BLYP run on rhombohedral InCsBr2 in R-3m, no. 166, (0001) biaxial strain, ε = +0.75% finished: mean atomic volume = 47.6 Å3/atom
PBEsol run on rhombohedral La4Ba2S7O in R3m, no. 160 finished: E_form = -2.24 eV per atom
r²SCAN run on trigonal Ge2Si in P3m1, no. 156 finished: mean atomic volume = 21.8 Å3/atom
BEEF-vdW run on orthorhombic Cu5Au3 in Cmmm, no. 65, 9 GPa finished: D(E) averaged from about 0.2 eV below to about 0.2 eV above EF = 0.293 states/eV per atom
PBEsol run on orthorhombic Sn2CdPbSe4 in Pmmm, no. 47 (remark: without LO-TO splitting) finished: top zone-centre optical mode = 143 cm-1
HSE06 run on In2GaAlP3Sb in Cm, +2% biaxial strain in the (001) plane, other dimensions held finished: lowest ω_opt(Γ) (< 0 if imaginary) = 66.26 cm-1
PBEsol run on trigonal In2Au2Sb in P-3m1, no. 164, -3% [11-20] uniaxial strain finished: D(E) averaged from about 0.2 eV below to about 0.2 eV above EF = 0.394 states/eV per atom
PBEsol run on monoclinic CdLi2SiSeSTe2 in Cm, no. 8 (remark: doubtful) finished: static dielectric constant κ = 9.5
MACE-MPA-0 (machine-learned potential) run on orthorhombic Al6NbTi in Cmmm, no. 65 finished: lowest ω_opt(Γ) (< 0 if imaginary) = 149.5 cm-1
SCAN+rVV10 run on tetragonal Nb2Te in P4/nmm, no. 129 finished: D(E) averaged from about 0.4 eV below to about 0.4 eV above EF = 0.629 states/eV per atom
OFR2 run on tetragonal ZnIr2V in P4/mmm, no. 123, (001) biaxial strain, ε = -1% finished: mean atomic volume = 13.5 Å3/atom
PET-OMAD-S (machine-learned potential) run on trigonal Al3RhPd2 in P-3m1, no. 164 finished: modulus of rigidity (Hill average) = 35.26 GPa, Hill-averaged Young's modulus = 98.85 GPa, largest normal-mode wavenumber at the simulation cell's Brillouin-zone center = 293.7 cm-1, mixing enthalpy with respect to Pm-3m RhAl and Pm-3m PdAl = 27.67 meV per atom, ν_VRH = 0.402, longitudinal sound speed in the polycrystalline material = 5.181 km/s
PBEsol run on MoWRh4Cu2 in Cmmm (remark: doubtful: it relaxed to a cell whose proportions differ from the given one's by over 8%) finished: E_form = -0.14 eV per atom
r²SCAN run on orthorhombic AlTiCo10 in Imm2, no. 44 (remark: doubtful) finished: theoretical E_gap = 0.00 eV
LDA run on Lu2SiSe in P4/mmm finished: D(E) averaged from about 0.2 eV below to about 0.2 eV above EF = 0.204 states/eV per atom, mean Fermi velocity ⟨vF⟩ = 5.952 10⁵ m/s
rVV10 run on triclinic ordered RuOI0.5Br1.5 in P1, no. 1 (remark: doubtful: it relaxed to a cell whose proportions differ from the given one's by over 8%) finished: E_form = -0.83 eV per atom